With DFT-PBEsol, we obtain for BaNaBiTe3 (barium sodium bismuth telluride) (#11) a volume of 33.6 Å³/atom.